Ge at the coincidence interface of Mo(110) with Ru(0001), most stable site, one solute atom per 1.05 nm², matched at 15:16 surface cells, rotated by 24.7°, Ru strained by 3% and 0.9%
functional: DFT (r2SCAN)
remark: an idealized interface, with no sites tried inside the Ru
shortest Ge-Ru distance from the solute: 2.48 Å
shortest Ge-Mo distance from the solute: 2.61 Å
Bader charge of the Ge solute: -0.47 e
Voronoi volume of the Ge solute: 15.7 Å3